C2 Mg1 Mn1 O6 [R3̄] by r2SCAN+U -> incompressibility 115 GPa
Mg1 O3 Se1 [Pnma] by r2SCAN+rVV10 -> incompressibility 99 GPa